DFT results

According to r2SCAN+rVV10 and r2SCAN, InSiSe3 in P-31m has an αe of 0.488, an electron polaron stabilization energy of 11 meV, an e⁻ polaron eff. mass of 0.16 m0, a Fröhlich α (holes) of 1.47, a polaronic binding energy of a hole of 34 meV and a m* (hole polaron) of 1.4 m0.